With r2SCAN meta-GGA, we obtain for Hf2FeIn (P4/mmm) an elastic constant (C11) of 192 GPa, an elastic constant (C12) of 66.0 GPa, an elastic constant (C13) of 103 GPa, an elastic constant (C33) of 154 GPa, an elastic constant (C44) of 51.1 GPa and an elastic constant (C66) of 62.3 GPa.

With r²SCAN+rVV10, we obtain for Y5SbTe4 (I4/mmm) an elastic constant (C11) of 106 GPa, an elastic constant (C12) of 62.9 GPa, an elastic constant (C13) of 46.4 GPa, an elastic constant (C33) of 76.2 GPa, an elastic constant (C44) of 18.5 GPa and an elastic constant (C66) of 80.5 GPa.

With r²SCAN+U, we obtain for Sr5FeMo4O15 (P1) an elastic constant (C44) of 94.6 GPa, an elastic constant (C55) of 83.9 GPa, an elastic constant (C66) of 97.4 GPa, an elastic constant (C14) of -6.0 GPa, an elastic constant (C15) of 0.8 GPa and an elastic constant (C16) of 1.7 GPa.

Calculations on PdBi (P21/c) with r2SCAN meta-GGA yield an elastic constant (C44) of 23.0 GPa, an elastic constant (C55) of 20.9 GPa, an elastic constant (C66) of 28.0 GPa, an elastic constant (C15) of 6.6 GPa, an elastic constant (C25) of -6.7 GPa and an elastic constant (C35) of -5.2 GPa.

Calculations on Ba3CrTi2O9 (C2/m) with r²SCAN+U yield an elastic constant (C44) of 108 GPa, an elastic constant (C55) of 108 GPa, an elastic constant (C66) of 120 GPa, an elastic constant (C15) of 18.7 GPa, an elastic constant (C25) of -16.9 GPa and an elastic constant (C35) of 1.5 GPa.

With r2SCAN meta-GGA, we obtain for Fe2Pd3Pt (Cmcm) (remark: elastically unstable) an elastic constant (C44) of -7.5 GPa, an elastic constant (C55) of 72.5 GPa and an elastic constant (C66) of 74.9 GPa.

Calculations on Na2Yb2B2TeO10 (P2_1/c) with r2SCAN meta-GGA yield an elastic constant (C44) of 46.3 GPa, an elastic constant (C55) of 46.6 GPa, an elastic constant (C66) of 50.5 GPa, an elastic constant (C15) of -3.3 GPa, an elastic constant (C25) of 9.0 GPa and an elastic constant (C35) of -32.9 GPa.

With r²SCAN+U, we obtain for PbFe2(P2O7)2 (P-1) an elastic constant (C44) of 53.7 GPa, an elastic constant (C55) of 57.2 GPa, an elastic constant (C66) of 33.9 GPa, an elastic constant (C14) of 3.1 GPa, an elastic constant (C15) of -19.0 GPa and an elastic constant (C16) of 16.0 GPa.

Calculations on Zr4CuGa3 (Pmm2) with r2SCAN meta-GGA yield an elastic constant (C11) of 143 GPa, an elastic constant (C12) of 124 GPa, an elastic constant (C13) of 79.1 GPa, an elastic constant (C22) of 190 GPa, an elastic constant (C23) of 64.3 GPa and an elastic constant (C33) of 249 GPa.

Calculations on BaPt2SnBi (P2_1/m) with r²SCAN+rVV10 yield an elastic constant (C44) of 19.1 GPa, an elastic constant (C55) of 31.6 GPa, an elastic constant (C66) of 25.6 GPa, an elastic constant (C15) of 5.5 GPa, an elastic constant (C25) of -8.9 GPa and an elastic constant (C35) of 2.6 GPa.

Calculations on LiMnF4 (P21/c) with r²SCAN+U yield an elastic constant (C11) of 96.4 GPa, an elastic constant (C12) of 43.8 GPa, an elastic constant (C13) of 38.3 GPa, an elastic constant (C22) of 91.3 GPa, an elastic constant (C23) of 56.0 GPa and an elastic constant (C33) of 113 GPa.

Calculations on Sc3IrGa2Al3 (P-62m) with r2SCAN meta-GGA yield an elastic constant (C11) of 196 GPa, an elastic constant (C12) of 52.4 GPa, an elastic constant (C13) of 72.1 GPa, an elastic constant (C33) of 209 GPa and an elastic constant (C44) of 96.5 GPa.

Calculations on LaCuOS (P4/nmm) with r2SCAN meta-GGA yield an elastic constant (C11) of 181 GPa, an elastic constant (C12) of 50.4 GPa, an elastic constant (C13) of 62.2 GPa, an elastic constant (C33) of 117 GPa, an elastic constant (C44) of 37.6 GPa and an elastic constant (C66) of 45.3 GPa.

With r2SCAN meta-GGA, we obtain for HfMoAl (Imma) an elastic constant (C44) of 104 GPa, an elastic constant (C55) of 90.6 GPa and an elastic constant (C66) of 75.9 GPa.

Calculations on C5H6N4 (P-1) with r²SCAN+rVV10 yield an elastic constant (C45) of -4.0 GPa, an elastic constant (C46) of 0.2 GPa and an elastic constant (C56) of 1.3 GPa.

With r²SCAN+rVV10, we obtain for Ag2ZnAlSe4 (I-4) an elastic constant (C16) of 0.1 GPa.

Calculations on La2HfSe5 (Pnma) with r2SCAN meta-GGA yield an elastic constant (C44) of 50.6 GPa, an elastic constant (C55) of 25.6 GPa and an elastic constant (C66) of 44.7 GPa.

Calculations on La6Sb5As (C2/m) with r²SCAN+rVV10 yield an elastic constant (C44) of 49.4 GPa, an elastic constant (C55) of 49.5 GPa, an elastic constant (C66) of 36.1 GPa, an elastic constant (C15) of -18.8 GPa, an elastic constant (C25) of 18.9 GPa and an elastic constant (C35) of 0.0 GPa.

With r2SCAN meta-GGA, we obtain for Ca2Ir2Sn (C2/c) an elastic constant (C46) of 2.0 GPa.

Calculations on CuHPO3·2H2O (P2_12_12_1) with r2SCAN meta-GGA yield an elastic constant (C11) of 72.9 GPa, an elastic constant (C12) of 51.1 GPa, an elastic constant (C13) of 41.0 GPa, an elastic constant (C22) of 87.2 GPa, an elastic constant (C23) of 38.2 GPa and an elastic constant (C33) of 56.9 GPa.

With r2SCAN meta-GGA, we obtain for Sc5Se5S2 (C2/m) an elastic constant (C46) of 0.7 GPa.

With r²SCAN+rVV10, we obtain for Na3InS3 (C2/c) an elastic constant (C11) of 43.9 GPa, an elastic constant (C12) of 21.5 GPa, an elastic constant (C13) of 19.4 GPa, an elastic constant (C22) of 56.7 GPa, an elastic constant (C23) of 27.3 GPa and an elastic constant (C33) of 37.6 GPa.

Calculations on La3Pd4Sn4 (Immm) with r2SCAN meta-GGA (remark: elastically unstable) yield an elastic constant (C44) of -1.8 GPa, an elastic constant (C55) of 27.2 GPa and an elastic constant (C66) of 25.5 GPa.

With r2SCAN meta-GGA, we obtain for K(H3PO4)(H2PO4) (P2_1/c) an elastic constant (C46) of 0.9 GPa.

With r²SCAN+U, we obtain for MnHfSb2O8 (Cmmm) an elastic constant (C11) of 472 GPa, an elastic constant (C12) of 23.9 GPa, an elastic constant (C13) of 154 GPa, an elastic constant (C22) of 321 GPa, an elastic constant (C23) of 107 GPa and an elastic constant (C33) of 398 GPa.

Calculations on CsVO2(SeO3) (P2_1) with r2SCAN meta-GGA yield an elastic constant (C44) of 17.8 GPa, an elastic constant (C55) of 13.1 GPa, an elastic constant (C66) of 11.7 GPa, an elastic constant (C15) of 3.7 GPa, an elastic constant (C25) of -2.1 GPa and an elastic constant (C35) of 1.4 GPa.

Calculations on YSc5Al4 (P4/mmm) with r2SCAN meta-GGA yield an elastic constant (C11) of 94.5 GPa, an elastic constant (C12) of 50.3 GPa, an elastic constant (C13) of 61.4 GPa, an elastic constant (C33) of 86.9 GPa, an elastic constant (C44) of 75.5 GPa and an elastic constant (C66) of 71.0 GPa.

Calculations on VOF3 (Cm) with r²SCAN+rVV10 yield an elastic constant (C11) of 48.5 GPa, an elastic constant (C12) of 8.2 GPa, an elastic constant (C13) of 12.7 GPa, an elastic constant (C22) of 35.2 GPa, an elastic constant (C23) of 13.1 GPa and an elastic constant (C33) of 64.4 GPa.

Calculations on ScHf2N2 (Immm) with r2SCAN meta-GGA yield an elastic constant (C44) of 109 GPa, an elastic constant (C55) of 69.2 GPa and an elastic constant (C66) of 140 GPa.

Calculations on Pr2Pd2Cd (P4/mbm) with r2SCAN meta-GGA yield an elastic constant (C11) of 100 GPa, an elastic constant (C12) of 62.6 GPa, an elastic constant (C13) of 65.6 GPa, an elastic constant (C33) of 109 GPa, an elastic constant (C44) of 35.1 GPa and an elastic constant (C66) of 33.9 GPa.

Calculations on C13H14Cl2SiZr (P-1) with r²SCAN+rVV10 yield an elastic constant (C24) of 0.2 GPa, an elastic constant (C25) of 2.6 GPa, an elastic constant (C26) of -0.4 GPa, an elastic constant (C34) of 1.0 GPa, an elastic constant (C35) of 4.7 GPa and an elastic constant (C36) of -1.2 GPa.

With r2SCAN meta-GGA, we obtain for Nb2PtAu (P4/mmm) an elastic constant (C11) of 274 GPa, an elastic constant (C12) of 192 GPa, an elastic constant (C13) of 175 GPa, an elastic constant (C33) of 342 GPa, an elastic constant (C44) of 137 GPa and an elastic constant (C66) of 113 GPa.